Simulation summary

Calculations on Zr diffusion in bulk Rh with r²SCAN (remark: this method missed its lab check) yield an Em(Zr_Rh–V_Rh) of 1.81 eV.